DFT results

Compound, Space group, System, Method, Remark, Result
wurtzite ZnO, P63mc, "Al on Zn's site next to N on O's site, charge 0, Cs symmetry, local vibrational mode: the 9th highest of 9, in a phonon gap", r2SCAN meta-GGA, -, proportion of the vibrational mode's kinetic energy localised on the aluminum of the defect 0.30; fraction of the mode's kinetic energy on an O atom 1.81 Å from the defect's Al (largest fraction among 3 such atoms) 0.16; mode kinetic energy fraction on O at 1.81 Å from the defect Al atom (2nd highest value among 3 such neighbors) 0.11; fractional contribution to the mode's kinetic energy from the 3rd largest contributor of 3 oxygen atoms 1.81 Å from the defect's aluminum 0.09; fraction of the mode's kinetic energy on a nearby Zn atom 0.08; polar angle θ of the displacement relative to c (defect Al) 18 °
gas-phase formation of CuH and SiH3SiH2Cl from CuCl and Si2H6 via ligand exchange, -, -, CCSD(T)//ωB97X-D3(BJ), "not checked against measurements; the saddle lies below the separated products; its basis overbinds saddles with such heavy atoms, so the barrier is probably too low", activation enthalpy at 298 K relative to the separated reactants on the singlet surface -4.9 kJ mol⁻¹
rhenium atom replacing molybdenum next to a missing tellurium atom in a free-standing 2H-MoTe2 monolayer, -, -, HSE06 hybrid DFT, such values missed their lab check, (1+/0) charge transition level above the VBM 0.30 eV; (1+/0) charge transition level below the CBM 1.27 eV; charge-state transition energy E(+1/0) on the absolute vacuum scale -4.91 eV; (0/1-) charge transition level above the VBM 1.11 eV; (0/1-) charge transition level below the CBM 0.46 eV; charge-state transition energy E(0/-1) on the absolute vacuum scale -4.11 eV
zinc-blende aluminum phosphide, "F-43m, no. 216", "point defect O_{P}, charge +1, O relaxed off the site, no free-carrier scattering, 1e20 defects/cm³", r²SCAN + T-matrix and Boltzmann transport, this method missed its lab check on dopants that give free carriers; the defect's scattering is probably a little low, relative decrease in lattice thermal conductivity κ_L at 300 K 52 %; additional thermal resistivity at 300 K 10 m K/kW
isolated Mo adatom on Mo(110) with in-surface Cr at a concentration of 1/4 ML, -, -, transition-state theory on r²SCAN+rVV10 with PBEsol's prefactor, not checked against measurements; the added element's arrangement is assumed, hopping rate per path in the easiest direction at 25 °C 0.025 s⁻¹; hopping rate per path in the easiest direction at 100 °C 16 s⁻¹; hopping rate per path in the easiest direction at 250 °C 24000 s⁻¹; hopping rate per path in the easiest direction at 400 °C 1.4e+06 s⁻¹
the reactant complex of the gas-phase ligand exchange Cu(dmap)2 + SiH2Cl2 → Cu(dmap)Cl + SiH2ClOCH(CH2N(CH3)2)(CH3), -, doublet; dmap: 1-dimethylamino-2-propoxide, ωB97M-V//ωB97X-D3(BJ), not checked against measurements, "enthalpy minus the summed enthalpies of the isolated reactants, all at 298 K -68.8 kJ mol⁻¹"
the aqueous cleavage of the Si-H bond of Si(SiH3)3-H (a cluster model of silicon) by NH3, -, "3 further explicit waters, etchant at 1 mol/L, direct path with no adduct", DLPNO-CCSD(T)/CBS//B3LYP-D4 plus ωB97M-V/SMD solvation, this method missed its lab check, "overall free-energy barrier ΔG‡ (25 °C, largest climb from the reactants or any earlier minimum) 175.5 kJ mol⁻¹; common logarithm of the transition-state theory (TST) rate per bond per second in 1 molar etchant at 25 °C -18.0"
amorphous HfO2 film on amorphous SiO2, -, added F atom (bonded to 3 Hf at 2.09 to 2.60 Å; 1.6 Å into the amorphous HfO2 from the interface) at an O vacancy with added F (charge -1; 1.6 Å into the amorphous HfO2 from the interface) in a stack, PBEsol ΔSCF on HSE06 geometries, atoms' shifts narrowly missed their lab check; one small model of the interface; includes a wider rearrangement of the stack; atoms move off their sites, "F 1s core-electron binding energy (CEBE) relative to E_v of amorphous HfO2, after one-point calibration to experiment 683.21 eV"